## RbFe2Te3 (space group Cmcm), Rb 3d5/2 core level
HSE results
EB referred to the valence-band maximum (VBM): 108.59 eV